First-principles data

- Si(111):H (one H per top-layer Si), reaction Si-H* + AlMe3 → Si-AlMe2* + CH4 (ligand exchange on a hydrogen-ended surface), in-plane supercell area of 1.15 nm²: transition-state theory on rev-vdW-DF2//r2SCAN+rVV10 (remark: not checked against measurements) log10 of the rate of crossing the barrier in s⁻¹ (from the gas at 1 Torr, per free site, 100 °C) -7.2, log10 of the rate of crossing the barrier in s⁻¹ (from the gas at 1 Torr, per free site, 200 °C) -5.7, log10 of the rate of crossing the barrier in s⁻¹ (from the gas at 1 Torr, per free site, 300 °C) -4.6, log10 of the rate of crossing the barrier in s⁻¹ (from the gas at 1 Torr, per free site, 400 °C) -3.9, log10 of the rate constant of crossing the barrier in s⁻¹ (from the adsorbed state, 100 °C) -1.1, log10 of the rate constant of crossing the barrier in s⁻¹ (from the adsorbed state, 200 °C) 1.6